DFT results

rhombohedral Ga5Al3Bi8 (R3m) | r²SCAN | energy of formation -0.01 eV per atom
orthorhombic C8O4Se2 (Pca2_1) | mBJ | hole mass (harmonic mean over directions) 2.010 m_e
cubic Ar (Im-3m), at 2 GPa | r2SCAN+D3(BJ) | calculated band gap 9.91 eV [experiment: Ar (fcc, Fm-3m) at ambient pressure: band gap 14.2 eV]
monoclinic Mo2SSe3 (Cm) | r2SCAN+rVV10 (remark: doubtful: it includes the strain energy of another functional's geometry) | energy relative to the P21/m order 3.746 meV/atom
Pb2ZrSnO6 (Pm) | DFT-LDA | mean electron mass 0.47 electron masses
cubic ZrAgF6 (Fm-3m) | r²SCAN | density of states within about 0.2 eV of the Fermi level 0.738 states/eV per atom
tetragonal LuAgS2 (I4_1md) | PBEsol+D3(BJ) | mean electron mass 0.23 electron masses
KRb3Li4Te4 (I4mm), -1.5% biaxial strain in the (001) plane, other dimensions held | HSE | calculated band gap 3.19 eV